Computed values

| Formula | Symmetry | System | Theory | Transverse speed of sound in a polycrystal [km/s] | Elastic Debye temperature [K] |
|---|---|---|---|---|---|
| CoIrGe2 | Pmn21, no. 31 | - | PET-OMat-S (machine-learned potential) | 2.408 | 326.7 |
| alpha-PbO2-type calcium dichloride | - | - | r²SCAN | 2.305 | 254.2 |
| AlPS2TeSe | P1 | 1 + 1 superlattice | PBEsol | 1.886 | 211.9 |
| LiAg2Ga3O6 | C2/m, no. 12 | - | HSE06 | 2.636 | 389.7 |
| Li2SrI4 | C2/m, no. 12 | - | PBEsol | 1.039 | 103.6 |
| ordered Mg0.5Zn0.5BeSe0.5S1.5 | Cm, no. 8 | - | PET-OMat-S (machine-learned potential) | 3.382 | 423.4 |
| PdPtAs4 | P21/c, no. 14 | - | PET-OMAD-S (machine-learned potential) | 2.680 | 339.7 |
| ordered Hg0.25Zn0.5Cd0.25S0.25Se0.75 | Cm, no. 8 | - | Stillinger-Weber (force field) | 2.171 | 248.8 |
| ordered Mg0.5Zn0.5Se0.75Te0.25 | C2, no. 5 | - | PBEsol | 2.079 | 235.4 |
| MnNbPt2 | P4/mmm, no. 123 | - | HSE06 | 2.529 | 336.7 |
| MgHfAsP | P2/m, no. 10 | - | PET-OMat-S (machine-learned potential) | 2.742 | 334.9 |
| ordered Sn0.2Ge0.1Si0.7 | Imm2, no. 44 | - | r²SCAN | 3.854 | 446.9 |